{"formula": "Sc₅RhAg₄", "sg": "P4/mmm, No. 123", "xc": "r2SCAN+D3(BJ)", "density of electronic states g(E) within roughly 0.4 eV on either side of the Fermi level [states/eV per atom]": 0.771}